DFT results

| formula | symmetry | functional | result |
|---|---|---|---|
| Cu9SbAs2S12 | No. 121 | r²SCAN | first moment of the normalized phonon density of states 193 cm-1; Debye temperature θ_D from the average phonon frequency 370 K; widest phononic band gap 69 cm-1; zero-point energy (ZPE) 35.9 meV/atom; specific heat capacity at constant volume c_V (T = 298 K) 0.447 kJ/(kg K) |
| MgSbF5 | No. 14 | r²SCAN | average phonon frequency of the Mg atoms 327 cm-1; average phonon frequency of the Sb atoms 160 cm-1; average phonon frequency of the F atoms 274 cm-1 |
| Zn2CuF8 | No. 12 | r²SCAN | average phonon frequency of the Cu atoms 297 cm-1; average phonon frequency of the Zn atoms 193 cm-1; average phonon frequency of the F atoms 289 cm-1 |
| In2TeS2 | No. 109 | r²SCAN+rVV10 | average phonon frequency of the In atoms 122 cm-1; average phonon frequency of the Te atoms 87 cm-1; average phonon frequency of the S atoms 251 cm-1 |
| Ba2MnP2O8 | No. 14 | r²SCAN+U | average phonon frequency of the Ba atoms 95 cm-1; average phonon frequency of the Mn atoms 191 cm-1; average phonon frequency of the P atoms 634 cm-1; average phonon frequency of the O atoms 473 cm-1 |
| Ba2RuO2Se2 | C2/m | r²SCAN | average phonon frequency of the Ba atoms 99 cm-1; average phonon frequency of the Ru atoms 180 cm-1; average phonon frequency of the O atoms 378 cm-1; average phonon frequency of the Se atoms 132 cm-1 |
| MgCu2SiSe4 | No. 121 | r²SCAN | average phonon frequency of the Cu atoms 117 cm-1; average phonon frequency of the Mg atoms 234 cm-1; average phonon frequency of the Si atoms 352 cm-1; average phonon frequency of the Se atoms 157 cm-1 |
| C13H9CoNO5 | C2/c | r²SCAN+rVV10 | average phonon frequency of the N atoms 854 cm-1; average phonon frequency of the H atoms 1656 cm-1; average phonon frequency of the Co atoms 214 cm-1; average phonon frequency of the C atoms 870 cm-1; average phonon frequency of the O atoms 505 cm-1 |
| rubidium lanthanum tungstate | No. 12 | r²SCAN | average phonon frequency of the Rb atoms 98 cm-1; average phonon frequency of the La atoms 126 cm-1; average phonon frequency of the W atoms 195 cm-1; average phonon frequency of the O atoms 451 cm-1 |
| MgBa3Ge2 | No. 72 | r²SCAN | average phonon frequency of the Ba atoms 73 cm-1; average phonon frequency of the Mg atoms 186 cm-1; average phonon frequency of the Ge atoms 112 cm-1 |
| MgCr2O4 | Fd-3m | r²SCAN+U | average phonon frequency of the Mg atoms 352 cm-1; average phonon frequency of the Cr atoms 323 cm-1; average phonon frequency of the O atoms 490 cm-1 |
| strontium thiogallate | No. 70 | r²SCAN | average phonon frequency of the Sr atoms 103 cm-1; average phonon frequency of the Ga atoms 184 cm-1; average phonon frequency of the S atoms 249 cm-1 |
| PtN2Se2 | No. 12 | r²SCAN+rVV10 | average phonon frequency of the Pt atoms 151 cm-1; average phonon frequency of the N atoms 463 cm-1; average phonon frequency of the Se atoms 179 cm-1 |
| octalithium stannate | No. 148 | r²SCAN | average phonon frequency of the Li atoms 444 cm-1; average phonon frequency of the Sn atoms 210 cm-1; average phonon frequency of the O atoms 406 cm-1 |
| L12 Pd3Fe | No. 221 | r²SCAN | average phonon frequency of the Fe atoms 160 cm-1; average phonon frequency of the Pd atoms 144 cm-1 |
| MnBaPF | No. 129 | r²SCAN | average phonon frequency of the Ba atoms 101 cm-1; average phonon frequency of the Mn atoms 174 cm-1; average phonon frequency of the P atoms 240 cm-1; average phonon frequency of the F atoms 236 cm-1 |
| Sr3Gd4O9 | R3 | r²SCAN | average phonon frequency of the Sr atoms 131 cm-1; average phonon frequency of the Gd atoms 143 cm-1; average phonon frequency of the O atoms 342 cm-1 |
| LiLa(CO3)2 | C2/c | r²SCAN | average phonon frequency of the Li atoms 445 cm-1; average phonon frequency of the La atoms 132 cm-1; average phonon frequency of the C atoms 1012 cm-1; average phonon frequency of the O atoms 504 cm-1 |
| ordered ZnTe0.8S0.2 | No. 44 | r²SCAN+rVV10 | average phonon frequency of the Zn atoms 142 cm-1; average phonon frequency of the Te atoms 119 cm-1; average phonon frequency of the S atoms 247 cm-1 |
| otavite (cadmium carbonate) | No. 167 | r²SCAN | average phonon frequency of the Cd atoms 125 cm-1; average phonon frequency of the C atoms 1001 cm-1; average phonon frequency of the O atoms 510 cm-1 |
| Sn2Mg6Ge | No. 71 | r²SCAN | average phonon frequency of the Mg atoms 203 cm-1; average phonon frequency of the Sn atoms 112 cm-1; average phonon frequency of the Ge atoms 139 cm-1 |
| MnSbSe4 | P2/m | r²SCAN+rVV10 | average phonon frequency of the Mn atoms 204 cm-1; average phonon frequency of the Sb atoms 127 cm-1; average phonon frequency of the Se atoms 132 cm-1 |
| Y6SbO12 | No. 148 | r²SCAN | first moment of the normalized phonon density of states 320 cm-1; Debye temperature θ_D from the average phonon frequency 613 K; widest phononic band gap 35 cm-1; zero-point energy (ZPE) 59.5 meV/atom; specific heat capacity at constant volume c_V (T = 298 K) 0.450 kJ/(kg K) |
| beryllium oxide | No. 136 | r²SCAN | average phonon frequency of the Be atoms 688 cm-1; average phonon frequency of the O atoms 560 cm-1 |